| Formula | Space group | System | Theory | DOS near E_F (about ±0.2 eV) [states/eV per atom] |
|---|---|---|---|---|
| BaPtAl₂ | Cmcm | (001) face, 11.0 Å thick film | PBEsol | 0.695 |